Computed values

crystal & symmetry & case & theory & remark & result \\
\hline
Au2ZnGeS4 & I-42m & - & PBEsol & - & volume 21 Å³ per atom \\
Rb2PdHg2Cl8 & C2/m & +1.5% shear strain between [010] and [001] & r²SCAN & without LO-TO splitting & highest zone-center phonon 342 cm⁻¹ \\
CaZr2Ir2 & I4/mmm & - & PET-OMAD-S (machine-learned potential) & - & bulk modulus 123 GPa \\
TaIr2Ga & I4/mmm & - & LDA & - & formation energy -0.6 eV per atom \\
Ru2AuGa4 & I4/mmm & - & PET-OMat-S (machine-learned potential) & - & volume 16 Å³ per atom \\
Sr2Lu2Cu2Se3S3 & Cm & - & HSE03 & - & calculated band gap 1.9 eV \\
SrCaAu2Zn2 & P-3m1 & - & r2SCAN+D3(BJ)-ATM+SOC & - & volume 23 Å³ per atom \\
CsNaCdS2 & I-4m2 & - & LDA & - & volume 25 Å³ per atom \\